formula  space group  theory  real part of the dielectric function at 633 nm  imaginary part of the dielectric constant at a wavelength of 633 nm
Y3ZrAl8  R3m  DFT (r2SCAN)  5.4  36